Within GGA-PBEsol, NbYBa2O6(1 1 0) (Fm-3m) (thickness t = 9.0 Å) (remark: doubtful: it includes the strain energy of another functional's geometry) is found to have a surface energy of 1.4 J/m2.
Within GGA-PBE, PtRuGeSi(0 0 1) (P21) (thickness t = 14.8 Å) is found to have a surface energy of 1.5 J/m2.
Within GGA-PBE, the (11-20) surface of Al2O3 (R-3) (7.2 Å film) (remark: doubtful: it includes the strain energy of another functional's geometry) is found to have a surface energy of 1.6 J/m2. In the lab, Al2O3 (phase not stated) shows a mean surface energy of 0.905 J/m² (polycrystal).
α-VNaO3(0 0 1) (C2/c) (thickness t = 11.1 Å) was studied in GGA-PBE (remark: doubtful: it includes the strain energy of another functional's geometry), where its surface energy equals 0.5 J/m2.